Crystal; Symmetry; System; Theory; Result
ReSSe; C2/m; -; r2SCAN+rVV10; density of states within about 0.2 eV of the Fermi energy 0.734 states/eV per atom
Ti2SSeTe2; R3m; at the lattice parameters of Mo2SSeTe2; r2SCAN+rVV10; density of states within about 0.2 eV of the Fermi energy 0.602 states/eV per atom
Mo4Nb3; R3m; -; TM; density of states within about 0.2 eV of the Fermi energy 0.551 states/eV per atom
AuSn2; R-3m; +0.75% shear strain between [11-20] and [0001]; DFT-r2SCAN; "density of states within about 0.2 eV of the Fermi energy 0.481 states/eV per atom; Fermi velocity averaged over the Fermi surface 9.826 10⁵ m/s; strain energy 0.033 meV atom⁻¹; τ_shear 0.043 GPa"
AgBTe2; C2/m; -; DFT (LDA); density of states within about 0.2 eV of the Fermi energy 0.289 states/eV per atom
Zn2PdY3; P4/mmm; -; DFT-r2SCAN; density of states within about 0.2 eV of the Fermi energy 0.627 states/eV per atom
GaZr3; P63/mmc; -; r2SCAN+rVV10; density of states within about 0.2 eV of the Fermi energy 0.835 states/eV per atom
Mg3ZrAg4; P4/mmm; -; WC; density of states within about 0.2 eV of the Fermi energy 0.548 states/eV per atom
In3O2; R-3m; -; DFT-HSE06; density of states within about 0.2 eV of the Fermi energy 0.308 states/eV per atom
CrWTiC3; P3m1; -; WC; "density of states within about 0.2 eV of the Fermi energy 0.498 states/eV per atom; spin polarization ratio near the Fermi energy 27.20 %; highest spin magnetic moment among all atomic sites 1.730 μ_B"
Al3Cu2; P-3m1; uniaxial [11-20] strain of +2%; vdW-DF-cx; "density of states within about 0.2 eV of the Fermi energy 0.275 states/eV per atom; strain energy 2.355 meV atom⁻¹; uniaxial normal stress (compression negative) 2.200 GPa"
Pd3Mg2Sb; P-3m1; +2.4% biaxial (0001) strain at constant perpendicular cell length; vdW-DF; "density of states within about 0.2 eV of the Fermi energy 0.351 states/eV per atom; mean in-plane normal stress in the tension-positive convention 4.532 GPa"
AlTa8; I4/mmm; -; DFT (LDA); density of states within about 0.2 eV of the Fermi energy 1.067 states/eV per atom
CrGa2Te4; P-3m1; -; TM; "density of states within about 0.2 eV of the Fermi energy 0.402 states/eV per atom; spin polarization ratio near the Fermi energy 52.82 %; highest spin magnetic moment among all atomic sites 3.508 μ_B"
W2TaCN2; Cm; -; optB86b-vdW; density of states within about 0.2 eV of the Fermi energy 0.311 states/eV per atom
Cu5AuIn2; I4/mmm; -; DFT-r2SCAN; density of states within about 0.2 eV of the Fermi energy 0.268 states/eV per atom